Ru(0001), with a quarter layer of O in hcp hollows (2×2), Br atom (bonded to Si, and to Ru of the surface; one of 3 alike) of intact adsorbed SiBr4, coverage 0.99 per nm² by r2SCAN on r2SCAN+rVV10 geometries (remark: at best metastable, as a reacted form is lower) => ground-state Bader charge of Br -0.52 e, QTAIM charge of Br in the presence of the core hole, including the hole's charge 0.01 e, change in adsorbate Bader electron population from the ground state to the core-hole state (overestimates electron transfer) 0.62